At the HSE06-D3//r2SCAN+rVV10 level, CH4 adsorbed on Si(111), with one Cl on each top Si atom (coverage 0.87 per nm², intact) (remark: not checked against measurements) shows an adsorption energy (negative if bound) of -0.11 eV.

At the r2SCAN+rVV10 level, ClF₃ on the silanol-free α-quartz SiO₂(0001) surface terminated by Si–O–Si bridges (molecularly adsorbed at 0.70 per nm²) (remark: not checked against measurements) shows an adsorption energy (negative if bound) of -0.35 eV.